[ωB97M-V//ωB97X-D3(BJ)] an intermediate of the gas-phase ligand exchange Pt(MeCp)(CH3)3 + Al(CH3)3 → Pt(CH3)4 + Al(MeCp)(CH3)2, singlet, with both the old and the new bonds (remark: not checked against measurements): enthalpy at 298 K with respect to the infinitely separated reactants = -16.7 kJ mol⁻¹
[transition-state theory on r2SCAN+rVV10] hydroxylated α-Al₂O₃(0001) with 15.3 bridging OH/nm², reaction O-H* + Ti(OiPr)4 → O-Ti(OiPr)3* + iPrOH (first ligand exchange), slab model with a 1.37 nm² lateral cell (remark: this method missed its lab check on barriers): log₁₀ of the first-order rate constant for reaction from the adsorbed state, in s⁻¹, at 100 °C = 2.1, log₁₀ of the first-order rate constant for reaction from the adsorbed state, in s⁻¹, at 200 °C = 4.3, log₁₀ of the first-order rate constant for reaction from the adsorbed state, in s⁻¹, at 300 °C = 5.8, log₁₀ of the first-order rate constant for reaction from the adsorbed state, in s⁻¹, at 400 °C = 6.8
[scalar-relativistic r2SCAN] pair of neutral Ca and Cu atoms in vacuum, lowest-energy state found, separate α and β spatial orbitals: S² expectation value at an internuclear distance of 0.5 Å = 3.75, S² expectation value at an internuclear distance of 0.6 Å = 0.77, S² expectation value at an internuclear distance of 0.7 Å = 0.76, S² expectation value at an internuclear distance of 0.8 Å = 0.76, S² expectation value at an internuclear distance of 0.9 Å = 0.76, S² expectation value at an internuclear distance of 1 Å = 0.76
[r2SCAN ΔSCF on r2SCAN+rVV10 geometries] pristine CoSi₂(111) terminated by a complete Si–Co–Si triple layer, surface Co atom (bonded to 7 Si, and to Hf of the adsorbate; 0.6 Å below the adsorbate-free surface's top heavy atom; one of 3 alike) beside reacted HfCl4 (split into Cl3Hf (on Co and Si) and Cl (on Co and Si)), at a coverage of 0.91/nm² (remark: its lab check passed, but had no case like this; its calibration, in a metal, may not carry over; other products may be lower): binding energy of the Co 2p3/2 photoemission line (zero at the Fermi level, calibrated using one measured line) = 778.43 eV
[LAK on r2SCAN geometries] Ga₂O₃ in the amorphous phase, Ga atom (neighbours O at 1.87, 2.00, 2.05 and 2.06 Å; H at 1.52 Å; nearest metal Ga at 3.03 Å; 1.52 Å from the defect) at an O vacancy holding one H (charge -1; as H on metal; the missing O was bonded to 3 Ga; nearest metals Ga at 1.1 Å, Ga at 1.6 Å, Ga at 2.5 Å, Ga at 3.1 Å and Ga at 3.4 Å) (remark: such values missed their lab check; a learned potential made the glass; metals trap two of the electrons, and in HSE06 such forms are almost never as stable as charge +1): C_Q(⁷¹Ga) = -39.7 MHz, quadrupolar asymmetry = 0.31
[hybrid DFT (HSE06)] an O vacancy with added 2 H near the interface of amorphous Al2O3 on β-Ga2O3(-201), 1.1 Å into the β-Ga2O3 from interface 1 (remark: one site in one model; the passivant doesn't stay bonded at the defect; this method missed its lab check): a_iso (69Ga, atom with the most spin, q = +3) = 2847.3 MHz
[r2SCAN on HSE06 geometries] monoclinic ZnGaInO₄ [P2/m], (Si_{Ga} + Fᵢ) complex, Ga and Zn ordered in rows, charge +1, spin 1/2, about C1 symmetry, nucleus: F with 1 Ga at 1.84 Å and 1 Zn at 1.95 Å, part of the defect, 2.29 Å from the atom with the most spin (remark: a lower, rearranged state exists; in a test radical the isotropic part was over 25% off the all-electron value): ¹⁹F isotropic hyperfine interaction A_iso = 120 MHz, axial component b of the fluorine-19 hyperfine interaction (A∥ = a_iso + 2b) = 78.7 MHz
[r2SCAN+rVV10] halite-type Al₀.₈₃Sc₀.₁₇N with yttrium replacing 4.17% of the host cations, unstressed, disorder represented by a single Al₃₈Sc₈Y₂N₄₈ quasirandom cell: effective coordination of N atoms = 5.8, mean bond length around N = 2.075 angstrom